Calculated properties

formula & case & theory & remark & result \\
\hline
the Σ25 (710)[001] symmetric tilt grain boundary in fcc Al & - & LAK + Landauer transport & the same calculation in r2SCAN missed its lab check & specific resistance 0.285 fΩ m²; mean electron reflection probability 29.0 %; Landauer conductance per area 1.018 ×10¹⁵ S/m² \\
symmetric tilt boundary on the (22-49) plane of hcp ruthenium, rotation axis [1-100] & - & r²SCAN + Landauer transport & this method missed its lab check; may not be converged & specific resistance 0.691 fΩ m²; mean electron reflection probability 54.9 %; Landauer conductance per area 0.7952 ×10¹⁵ S/m² \\
the Σ3 (110)/(114)[1-10] asymmetric tilt grain boundary in fluorite CoSi2 & - & r²SCAN + Landauer transport & this method missed its lab check on pure metals' clean boundaries; a lower structure may exist & specific resistance 1.70 fΩ m²; mean electron reflection probability (incident from the (110) grain) 57.7 %; mean electron reflection probability (incident from the (114) grain) 57.5 %; Landauer conductance per area 0.3389 ×10¹⁵ S/m² \\
Σ25 (534)[11-2] symmetric tilt grain boundary in CsCl-type RhAl & - & LAK + Landauer transport & the same calculation in r2SCAN missed its lab check on pure metals' clean boundaries & specific resistance 3.22 fΩ m²; mean electron reflection probability 56.8 %; Landauer conductance per area 0.1761 ×10¹⁵ S/m² \\
the Σ9 (114)[1-10] symmetric tilt grain boundary in CsCl-type NiAl & - & PBEsol + Landauer transport & the same calculation in r2SCAN missed its lab check on pure metals' clean boundaries & specific resistance 0.503 fΩ m²; mean electron reflection probability 33.6 %; Landauer conductance per area 0.6684 ×10¹⁵ S/m² \\
Al-terminated theta-CuAl2(110) joined to Al2-terminated theta-CuAl2(110) through 8.2 × 10¹⁴ atoms cm⁻² of hydrogen & from bottom to top, no twist between close-packed directions & PBEsol + Landauer transport & the same calculation in r2SCAN missed its lab check on sharp joins of pure metals; an idealized interface & specific resistance 0.611 fΩ m²; mean electron reflection probability 36.0 %; Landauer conductance per area 0.5904 ×10¹⁵ S/m² \\
the asymmetric 22.6° grain boundary (13 -11 3)/(7 13 -9) (Σ13) in fcc Ir & - & LAK + Landauer transport & the same calculation in r2SCAN missed its lab check & specific resistance 0.579 fΩ m²; mean electron reflection probability (incident from the (13 -11 3) grain) 53.5 %; mean electron reflection probability (incident from the (7 13 -9) grain) 52.5 %; Landauer conductance per area 0.9153 ×10¹⁵ S/m² \\
bcc-Mo ATGB Σ3 (55-4)/(-1-18) (tilt axis [1-10]) & - & PBEsol + Landauer transport & the same calculation in r2SCAN missed its lab check & specific resistance 0.772 fΩ m²; mean electron reflection probability (incident from the (55-4) grain) 48.9 %; mean electron reflection probability (incident from the (-1-18) grain) 49.9 %; Landauer conductance per area 0.6399 ×10¹⁵ S/m² \\
W/Si/W sandwich with bcc (110) leads and an Si coverage of 3.5 atoms/nm² & from bottom to top, no twist between close-packed directions & r²SCAN + Landauer transport & this method missed its lab check on sharp joins of pure metals; an idealized interface & specific resistance 0.909 fΩ m²; mean electron reflection probability 42.1 %; Landauer conductance per area 0.4634 ×10¹⁵ S/m² \\
Cu-Cu contact between fcc (111) faces with interfacial Cl at 12 at/nm² & aligned leads with parallel close-packed rows, layers given bottom to top & PBEsol + Landauer transport & the same calculation in r2SCAN missed its lab check on sharp joins of pure metals; an idealized interface; tunneling, so only an order of magnitude & specific resistance 129 fΩ m²; mean electron reflection probability 99.3 %; Landauer conductance per area 0.007696 ×10¹⁵ S/m² \\
Σ41 (443)[1-10] symmetric tilt grain boundary in bcc Ta & - & PBEsol + Landauer transport & the same calculation in r2SCAN missed its lab check & specific resistance 0.624 fΩ m²; mean electron reflection probability 52.4 %; Landauer conductance per area 0.8400 ×10¹⁵ S/m² \\
Σ3 (112)[1-10] symmetric tilt grain boundary in CsCl-type IrAl & - & r²SCAN + Landauer transport & this method missed its lab check on pure metals' clean boundaries; may not be converged & specific resistance 2.77 fΩ m²; mean electron reflection probability 46.4 %; Landauer conductance per area 0.1672 ×10¹⁵ S/m² \\
(11-20) twin boundary in WC-type WC & - & LAK + Landauer transport & the same calculation in r2SCAN missed its lab check on pure metals' clean boundaries & specific resistance 12.4 fΩ m²; mean electron reflection probability 71.5 %; Landauer conductance per area 0.05778 ×10¹⁵ S/m² \\
the Σ33 (714)[11-2] symmetric tilt grain boundary in CsCl-type RuAl & - & LDA + Landauer transport & the same calculation in r2SCAN missed its lab check on pure metals' clean boundaries; its magnetic state is unsure & specific resistance 1.02 fΩ m²; mean electron reflection probability 57.9 %; Landauer conductance per area 0.5692 ×10¹⁵ S/m² \\
the asymmetric 67° grain boundary (1 -2 0)/(-1 -4 2) in MnP-type RhSi & - & LAK + Landauer transport & the same calculation in r2SCAN missed its lab check on pure metals' clean boundaries & specific resistance 5.28 fΩ m²; mean electron reflection probability (incident from the (1 -2 0) grain) 64.0 %; mean electron reflection probability (incident from the (-1 -4 2) grain) 65.2 %; Landauer conductance per area 0.1224 ×10¹⁵ S/m² \\
fcc Rh bicrystal boundary of Σ3 asymmetric tilt type, (771)∥(113), tilt axis [1-10] & - & LAK + Landauer transport & the same calculation in r2SCAN missed its lab check & specific resistance 0.227 fΩ m²; mean electron reflection probability (incident from the (771) grain) 34.3 %; mean electron reflection probability (incident from the (113) grain) 35.5 %; Landauer conductance per area 1.538 ×10¹⁵ S/m² \\
fcc-Cu(111)/B20-CoSi(001) interface & layers listed bottom to top, 14:4 commensurate supercell, up to 0.5% strain, close-packed directions misaligned by 8° between successive crystals & PBEsol + Landauer transport & the same calculation in r2SCAN missed its lab check on sharp joins of pure metals; an idealized interface; sensitive to the cell, as the crystal has few channels; its magnetic state is unsure & specific resistance 22.2 fΩ m²; mean electron reflection probability (incident from the lower Cu) 96.9 %; mean electron reflection probability (incident from the upper CoSi) 55.6 %; Landauer conductance per area 0.03438 ×10¹⁵ S/m² \\
L12 Al3Sc(111) / 1 atomic plane of rock-salt TiN(001) / L12 Al3Sc(111) junction & stacked bottom to top, 3:10:3 surface unit cells, max. strain 2.3%, parallel close-packed directions, aligned electrodes & r²SCAN + Landauer transport & this method missed its lab check on sharp joins of pure metals; an idealized interface & specific resistance 1.72 fΩ m²; mean electron reflection probability 48.3 %; Landauer conductance per area 0.2802 ×10¹⁵ S/m² \\
fcc Rh(111)/TaN(111)/fcc Rh(111) junction with 7 atomic layers of Ta-terminated rock-salt TaN & bottom-to-top order, 4:3:4 commensurate interface supercell (surface cells per layer), max. strain 0.1%, layer-to-layer twist of close-packed rows 30°, then 30°, top and bottom electrodes aligned & LAK + Landauer transport & the same calculation in r2SCAN missed its lab check on sharp joins of pure metals; an idealized interface & specific resistance 1.32 fΩ m²; mean electron reflection probability 74.6 %; Landauer conductance per area 0.5659 ×10¹⁵ S/m² \\
Σ99 (557)[1-10] symmetric tilt grain boundary in rock-salt TiN & - & r²SCAN + Landauer transport & this method missed its lab check on pure metals' clean boundaries; may not be converged & specific resistance 0.980 fΩ m²; mean electron reflection probability 56.2 %; Landauer conductance per area 0.5737 ×10¹⁵ S/m² \\
fcc Au bicrystal boundary of Σ3 asymmetric tilt type, (11-1)∥(-1-15), tilt axis [1-10] & - & LAK + Landauer transport & the same calculation in r2SCAN missed its lab check; a lower structure may exist & specific resistance 0.221 fΩ m²; mean electron reflection probability (incident from the (11-1) grain) 14.7 %; mean electron reflection probability (incident from the (-1-15) grain) 17.3 %; Landauer conductance per area 0.7257 ×10¹⁵ S/m² \\
the Σ21 (541)[-111] symmetric tilt grain boundary in bcc Nb & - & LAK + Landauer transport & the same calculation in r2SCAN missed its lab check & specific resistance 0.544 fΩ m²; mean electron reflection probability 50.1 %; Landauer conductance per area 0.9215 ×10¹⁵ S/m² \\
Ti substituting for Si at the asymmetric 82° grain boundary (-1 3 -2)/(-1 0 1) in C54 TiSi2 & lowest arrangement found, 2.48 antisite atoms per nm², with a the shortest axis and c the longest & PBEsol + Landauer transport & the same calculation in r2SCAN missed its lab check on pure metals' clean boundaries & specific resistance 1.94 fΩ m²; mean electron reflection probability (incident from the (-1 3 -2) grain) 54.7 %; mean electron reflection probability (incident from the (-1 0 1) grain) 55.8 %; Landauer conductance per area 0.2848 ×10¹⁵ S/m² \\